DFT results

Formula, Space group, Method, Crystallographic density D_x [g/cc], Energy above the lowest-energy combination of other phases [meV/atom], Cohesive energy per atom [eV/atom], Density of states at the Fermi energy [per eV per atom]
cubic Zr3NbN4, No. 221, r²SCAN, 7.49, 77, 7.04, 0.39